DFT results

| compound | space group | system | functional | calculated band gap [eV] |
|---|---|---|---|---|
| Ti2NiPt | Pmm2 | at 2 GPa | r2SCAN+SOC | 0.00 |